Q: What does DFT-r2SCAN give for Ba4Ir6O19 (I23)?
A: The states at Fermi level with spin-orbit coupling is 0.46 per eV per atom.